Computed values

rhombohedral ordered Cs₀.₂₅Rb₀.₇₅GdSe₂ (R-3m)
functional: PBEsol
formation enthalpy: -1.75 eV/atom

VRuNiGa (I-4m2), (100) surface, 5.7 Å film
functional: PBEsol
density of states N(E) averaged over approximately EF ± 0.2 eV: 0.953 states/eV per atom

At2Br (C2), sheet, 2 layers
functional: HSE06+D3(BJ)
computed minimum direct band gap: 1.666 eV
hole effective mass (harmonic mean over directions): 0.991 m_e

tetragonal strontium gold germanide (Sr₅Au₄Ge) (P4/mmm)
functional: HSE06
density of states N(E) averaged over approximately EF ± 0.2 eV: 0.542 states/eV per atom

NbMo₂Se₄Te₂, W_Mo (next to 6 Se) in a sheet, substitution level 1/6
functional: HSE06
remark: doubtful: the cells may differ in a second way, such as a distortion that only some of them made, so their differences needn't come from the stated change
density of states N(E) averaged over approximately EF ± 0.4 eV: 0.372 states/eV per atom

tetragonal LaPd₄Sn₂ intermetallic (P4₂/mnm), (001)-oriented surface, film thickness 10.6 Å
functional: HISS
work function Φ: 4.13 eV

hexagonal iridium aluminum silicide (IrAl₆Si₂) (P-62m), (10-10)-oriented surface, film thickness 17.3 Å
functional: PBEsol
density of states N(E) averaged over approximately EF ± 0.2 eV: 0.248 states/eV per atom

CoNi, (001) film, about 8 Å thick ({10-11} on the underlying hexagonal axes)
functional: PBEsol+DMFT
largest persistent d-electron local moment in the paramagnet: 1.367 μ_B
largest unscreened (instantaneous) d-shell local moment: 1.781 μ_B
mass enhancement m*/m: 3.058

cubic MgRhNiIn intermetallic (F-43m), (110)-oriented surface, film thickness 8.8 Å
functional: r2SCAN
avg. NN distance rNN: 2.625 angstrom
z_max − z_min of the slab's atomic positions: 7.019 angstrom
separation of the closest pair of atoms: 2.529 angstrom

tetragonal Sr₄Mg₃ intermetallic (I4/mmm)
functional: PBEsol
formation enthalpy: -0.02 eV/atom

Nb2Ir2In (P4/mbm), (100) surface, 11.5 Å film
functional: LDA
remark: doubtful: it includes the strain energy of another functional's geometry
surface energy γ: 2.57 J m⁻²

Sr2Ga3 (Cmcm)
functional: HSE06
remark: doubtful: it includes the strain energy of another functional's geometry
formation enthalpy: -0.48 eV/atom

rhombohedral YScAsSe (R3m), V_Y⁰, 52-atom supercell
functional: mBEEF
density of states N(E) averaged over approximately EF ± 0.4 eV: 0.403 states/eV per atom

trigonal gadolinium hydride (GdH₃) (P-3c1), V_H⁰ (12-fold site), 24-atom supercell
functional: SOGGA
remark: doubtful
spin polarization around the Fermi energy: -24.90 %

cubic lanthanum indium nitride (La₆In₂N) (Fm-3m), (111)-oriented surface, film thickness 5.8 Å
functional: HISS
density of states N(E) averaged over approximately EF ± 0.2 eV: 1.027 states/eV per atom

cubic barium gold phosphide (Ba₂AuP) (Fm-3m)
functional: HSE06
a: 7.885 angstrom
mass per unit volume: 6.810 g/cc
avg. NN distance rNN: 3.414 angstrom
separation of the closest pair of atoms: 3.414 angstrom

ScZrPtPd intermetallic, slab cut parallel to the (110) plane, ~9 Å thick
functional: HSE06
density of states N(E) averaged over approximately EF ± 0.2 eV: 0.648 states/eV per atom

rhombohedral Nb₇Rh intermetallic (R-3m), Rh_Nb⁰ (site 1 of 3), supercell size: 32 atoms, chemical potential limit: Nb-rich
functional: LDA
remark: doubtful: it includes the strain energy of another functional's geometry
E_form: 0.88 eV

monoclinic ordered SnPtS₂.₅Se₁.₅ (Pm), P_S (site 2 of 5), substitution level 1/10
functional: rVV10
net μ_spin per cell: 0.921 μ_B
maximum atom-resolved spin moment: 0.229 μ_B

orthorhombic titanium tantalum nickel silicide (TiTaNi₂Si₄) (Pmm2)
functional: MACE-MPA-0 (machine-learned potential)
formation enthalpy: -0.43 eV/atom

orthorhombic Ba₂Mg₃In₄Al intermetallic (C222), Zn_Mg (4-fold site), substitution level 1/9
functional: vdW-DF-C09
density of states N(E) averaged over approximately EF ± 0.4 eV: 0.449 states/eV per atom

tetragonal Pt₂Ni₃Al₅ intermetallic (P4/mmm), (101)-oriented surface, film thickness 11.6 Å
functional: PBEsol
surface energy γ: 2.26 J m⁻²

orthorhombic Sr₅Ag₂Zn intermetallic (Fmmm), Y_Sr (9-fold site), substitution level 1/20
functional: HSE12s
density of states N(E) averaged over approximately EF ± 0.4 eV: 0.728 states/eV per atom

tetragonal TiRh₈ intermetallic (I4/mmm), (110)-oriented surface, film thickness 5.7 Å
functional: HSE06
density of states N(E) averaged over approximately EF ± 0.2 eV: 1.042 states/eV per atom